Computed values

formula; space group; theory; remark; result
ZnAu₂Ge; Fm3̄m; SOGGA; -; volume 16.4 Å³/atom
Zn₃Fe₃Ru₂OsTa₃; Imm2; r²SCAN; doubtful: it includes the strain energy of another functional's geometry; energy of mixing from TaRuFeZn and TaOsFeZn in the F-43m structure -1.087 meV/atom